Calculated properties

| formula | system | functional | remark | transition level above valence band of amorphous InGaZn4O7 (+1/0) [eV] |
|---|---|---|---|---|
| nitrogen on the oxygen site near the interface of a-Al2O3 on a-InGaZn4O7 | within non-crystalline InGaZn4O7, 2.2 Å from interface no. 1 | HISS | one site in one model; a metastable level in HSE06; the same calculation in HSE06 missed its lab check | 1.14 |
| V_O with added N near the a-HfO2/a-InGaZn4O7 interface | within non-crystalline HfO2, 0.2 Å from interface no. 1 | TASK | one site in one model; one charge is only metastable; includes a wider rearrangement of the stack; the same calculation in HSE06 missed its lab check | 2.31 |